{"formula": "orthorhombic InSbS3", "sg": "Pnma", "case": "S-on-Sb antisite, in the growth that favours it most", "xc": "r2SCAN+rVV10 with HSE06 band edges", "energy of defect formation with the Fermi level at the gap centre [eV]": 1.16}
{"formula": "LiVO2(TeO3)", "sg": "P212121", "case": "Si on V's site", "xc": "r2SCAN with HSE06 band edges", "zero-phonon transition energy for electron capture by the q = 0 defect [eV]": 2.43, "reorganization energy for electron capture by the q = 0 defect [eV]": 1.20, "mean energy of the phonons coupled to electron capture by a center of charge 0 [meV]": 64, "Huang–Rhys factor S (lower bound, electron capture, q = 0)": 18.7, "classical energy barrier to non-radiative electron capture by the defect in charge state 0 [eV]": 0.32, "luminescence band maximum for radiative capture of an electron by the defect with charge 0 [eV]": 1.24}